GGA-PBEsol gives rhombohedral ordered Mg0.5Zn0.5O (R3m, rhombohedral) (+3.6% biaxial strain in the (10-10) plane) an average volume per atom of 12.2 Å3/atom.